Calculated properties

formula; system; theory; result
indium(III) phosphide (InP); Be-Sn pair (Be(In)–Sn(In)), charge 0, Cs symmetry, local vibrational mode: the 2nd highest of 6; HSE06 at r2SCAN's lattice; harmonic wavenumber for a supercell of 64 lattice sites with single-k-point sampling 453 cm-1
(111) surface of copper, initially bare, with 6.1 nitrogen atoms added per square nanometer; recoil ejection of N from the surface, kick along the outward normal to the N atom, which has 4 N-Cu bonds to the surface and lies 0.16 Å below the highest atom, 0.66 nm² cell at 0 K, one trajectory after a recoil of 6.124 eV; r2SCAN molecular dynamics; "restoring force on N at 5.98 fs 2.72 eV/Å; restoring force on N at 12.76 fs 3.62 eV/Å; restoring force on N at 19.92 fs 3.09 eV/Å; restoring force on N at 31.91 fs 0.86 eV/Å; restoring force on N at 47.44 fs 0.51 eV/Å; restoring force on N at 64.29 fs 0.31 eV/Å"